First-principles data

compound & space group & theory & remark & magnetic moment per atom [μB per atom] \\
\hline
LiLu3Au2In3 & P-62m, No. 189 & r2SCAN meta-GGA & - & 0.00 \\
HoTh2As3 & I4/mmm, No. 139 & r2SCAN meta-GGA & 4f moments left out & 0.00 \\
lithium nitridoferrate(III) (Li3FeN2) & Pm, No. 6 & r2SCAN meta-GGA & - & 0.00 \\
cinnabar (mercury(II) sulfide) & P3_221, No. 154 & r2SCAN+D4 & - & 0.00 \\
Mn4AuAl & P4/mmm & r2SCAN meta-GGA & - & 0.00 \\
monoclinic europous iodide & - & r2SCAN+rVV10 & - & 2.33 \\
Rb2MnCl5 & Cmc21 & r2SCAN+U & - & 0.50 \\
NaAl3Sb2Se2 & P-4m2, No. 115 & r2SCAN+rVV10 & - & 0.00 \\
MgTiN2 & Fd-3m, No. 227 & r2SCAN meta-GGA & - & 0.00 \\
TlAgS & P21/m & optB86b-vdW & - & 0.00 \\
Gd2Ni2Pb & Cmmm, No. 65 & r2SCAN meta-GGA & - & 0.00 \\
Ga3VO7 & R3m, No. 160 & r2SCAN meta-GGA & - & 0.00 \\
HfSn2O6 & P4_2/mnm, No. 136 & r2SCAN meta-GGA & - & 0.00 \\
B3O4Cl & I4_1, No. 80 & DFT (PBE) & - & 0.00 \\
TiCoNi2 & P6_3/mmc, No. 194 & r2SCAN meta-GGA & - & 0.21 \\
Cs2AgHgCl6 & P4_2/mnm, No. 136 & r2SCAN+rVV10 & - & 0.00 \\
Hf2TcCu & Fm-3m & r2SCAN meta-GGA & - & 0.00 \\
Ag5Zn2Fe3O10 & C2/m & r2SCAN meta-GGA & - & 0.65 \\
LiAgCl2 & P63mc & r2SCAN+rVV10 & - & 0.00 \\
KMn2GaO6 & Cmcm & r2SCAN+U & the magnetic order is undecided & 0.60 \\
Li2ZnO2 & Pm, No. 6 & r2SCAN meta-GGA & - & 0.00 \\
Mn4O3F4 & Fdd2, No. 43 & r2SCAN+U & - & 0.00 \\
W8Os2C9 & R-3m & r2SCAN meta-GGA & - & 0.00 \\
FeRuO(PO4) & C2/c, No. 15 & r2SCAN+U & - & 0.00 \\